{"compound": "thallium promethium holmium selenide (Tl3Pm2HoSe6)", "space_group": "C2/m", "method": "r2SCAN+rVV10", "ΔH_f [eV atom⁻¹]": -1.59}
{"compound": "intermetallic Mn5Sn7", "space_group": "I4mm", "method": "r²SCAN", "ΔH_f [eV atom⁻¹]": 0.04}
{"compound": "NdCoSi", "space_group": "P4/nmm", "method": "r²SCAN", "ΔH_f [eV atom⁻¹]": -0.65}
{"compound": "Cu2MnSSe3Sn", "space_group": "Cm", "method": "r²SCAN", "ΔH_f [eV atom⁻¹]": -0.52}
{"compound": "MnNi6Ge", "space_group": "P4/mmm", "method": "r²SCAN", "ΔH_f [eV atom⁻¹]": -0.20}
{"compound": "barium manganese tantalum oxide (Ba4MnTaO8)", "space_group": "Cmmm", "method": "r2SCAN+U", "ΔH_f [eV atom⁻¹]": -3.06}
{"compound": "intermetallic CaMgZn2Ga2", "space_group": "P-3m1", "method": "r²SCAN", "ΔH_f [eV atom⁻¹]": -0.34}
{"compound": "Na2LiCeCl6", "space_group": "P21/c", "method": "r2SCAN+U", "ΔH_f [eV atom⁻¹]": -2.29}